Simulation summary

PdCoNi$_{2}$ [P$\bar{6}$m2, hexagonal]
functional: PW91
magnetic moment: 0.84 Bohr magnetons per atom

rock salt HfN [Fm$\bar{3}$m, cubic]
functional: DFT-PBE
density of electronic states g(E) within roughly 0.2 eV on either side of the Fermi level: 0.313 states/eV per atom
mean carrier speed at the Fermi energy: 10.65 10⁵ m/s

ordered Cd$_{0.5}$Hg$_{0.5}$S$_{0.5}$Se$_{0.5}$ [P3m1, trigonal], under biaxial strain of +2% in the (0001) plane, other dimensions fixed
functional: Stillinger-Weber (force field)
min. optical phonon freq. at Γ (imag. as negative): 67.13 cm-1

CsRbI8 [Pc]
functional: DFT-PBE
E$_{form}$: -0.83 eV/atom

SnInAg$_{9}$Au [P4mm, tetragonal], under uniaxial strain of -1% in the [001] direction
functional: DFT-PBE
density of electronic states g(E) within roughly 0.4 eV on either side of the Fermi level: 0.293 states/eV per atom
total energy per atom referenced to zero strain: 0.160 meV per atom
uniaxial stress (tension positive): -0.393 GPa

ordered Fe$_{3}$Ge$_{0.5}$Si$_{0.5}$ [P4/mmm, tetragonal]
functional: DFT-PBE
magnetic moment: 1.60 Bohr magnetons per atom

LuYLa$_{2}$O$_{6}$ [P3m1, trigonal], under biaxial strain of -2.25% in the (0001) plane, other dimensions fixed
functional: DFT-PBEsol
remark: doubtful
directionally averaged hole effective mass (harmonic mean): 2.241 mₑ

BaSrTi2O6 [Cm], +1.5% biaxial strain in the (001) plane
functional: DFT-r2SCAN
min. optical phonon freq. at Γ (imag. as negative): 96.68 cm-1
⟨ε$_{∞}$⟩: 5.236
mean long-wavelength refractive index: 2.288
measured: Ba0.5Sr0.5TiO3 (alloy, Pm-3m): electronic permittivity = 5.48 (298 K, square of refractive index, film deposited at 50% OMR, refractive index squared), refractive index = 2.45 (film, at 470 nm, 298 K)

IrLaSi$_{3}$ [I4mm, tetragonal], under biaxial strain of -2.25% in the (110) plane, other dimensions fixed
functional: vdW-DF-cx
density of electronic states g(E) within roughly 0.2 eV on either side of the Fermi level: 0.323 states/eV per atom
total energy per atom referenced to zero strain: 18.37 meV per atom
⟨σ$_{∥}$⟩ (tension positive): -7.726 GPa

InCuSSe [Pmm2, orthorhombic], under uniaxial strain of -2.25% in the [100] direction
functional: DFT-r2SCAN
volume per atom: 22.7 Å³/atom

ordered W$_{0.5}$Mo$_{0.5}$ [Cmmm, orthorhombic], +1.6% equibiaxial strain in (100)
functional: DFT-PBEsol
volume per atom: 15.9 Å³/atom

FeCr$_{2}$InO$_{4}$I$_{4}$, two-dimensional structure
functional: DFT-HSE06
remark: not the ground state
magnetic moment: 0.92 Bohr magnetons per atom

WSeTe, two-dimensional structure
functional: r2SCAN+D3(BJ)
directionally averaged hole effective mass (harmonic mean): 0.502 mₑ

ZnCaO$_{2}$ [P3m1, trigonal]
functional: DFT-PBEsol
min. optical phonon freq. at Γ (imag. as negative): 102.0 cm-1
⟨ε$_{∞}$⟩: 4.201
mean long-wavelength refractive index: 2.050

L12 ScGa3 [Pm-3m]
functional: DFT-PBE
density of electronic states g(E) within roughly 0.2 eV on either side of the Fermi level: 0.420 states/eV per atom
mean carrier speed at the Fermi energy: 6.992 10⁵ m/s
shear modulus (VRH average): 35.93 GPa
Young's modulus (Voigt–Reuss–Hill average): 92.62 GPa
C11: 125.8 GPa
C12: 46.77 GPa

ordered BaZr$_{0.5}$Ti$_{0.5}$O$_{3}$ [P4/mmm, tetragonal], shear strain of +0.75% between the [001] and [100] directions
functional: rigid-ion Morse (force field)
total energy per atom referenced to zero strain: 0.245 meV per atom
shear stress component: 0.759 GPa